According to r²SCAN+rVV10, a free-standing (101) film of 6 cation layers cut from polar orthorhombic (Pca21) ZrO2 (polar axis c, with 3 H2O taken up on each face and 1 × (H⁺ taken off on the positive face and H⁺ added on the negative face) per 37 Å² cell) (remark: not checked against measurements) has an E_form from bulk monoclinic P21/c and free molecular H2O at 0 K of -6.5 meV per cation.